At the r²SCAN level, tetragonal TaMnIrRh [I-4m2] (remark: doubtful: it relaxed to a cell whose proportions differ from the given one's by over 8%) shows a density of states within about 0.4 eV of the Fermi level of 0.476 states/eV per atom and a largest spin moment on one atom of 4.045 μB.